crystal, system, functional, remark, Bader charge on the reacting Mo atom in the transition state [e], Bader charge on the reacting O atom in the transition state [e], Bader charge on the reacting Hf atom in the transition state [e], Bader charge on the reacting Cl atom in the transition state [e]
Mo(110) with a 0.5 ML p(2×1) O overlayer in threefold hollow sites, "reaction HfCl4 → HfCl3* + Cl* (dissociative adsorption), 1.12 nm² cell", r²SCAN+rVV10, other bonds change too, 0.48, -1.22, 2.47, -0.63